Simulation summary

According to GW (G0W0 from PBEsol), PbFCl-type CaFCl (under 4 GPa) has a theoretical band gap E_g of 8.68 eV.
According to LAK, tetragonal PbTiO₃ ((001) biaxial strain, ε = -1%) has an energy relative to the unstrained structure of 0.800 meV per atom and an average in-plane normal stress (+ tensile, − compressive) of -1.218 GPa.
According to r2SCAN, tetragonal PdSiGe in I4̄m2 has a second-order elastic constant C13 of 90.40 GPa, a second-order elastic constant C33 of 140.1 GPa, a second-order elastic constant C44 of 1.02 GPa, a Poisson's ratio (Voigt–Reuss–Hill average) of 0.469, a longitudinal acoustic velocity (polycrystalline average) of 4.199 km/s and a polycrystalline transverse sound velocity of 1.006 km/s.
According to HSE06@PBE, trigonal YGaN₂ in P3m1 (-3% biaxial (0001) strain at constant perpendicular cell length) has a theoretical band gap E_g of 2.23 eV.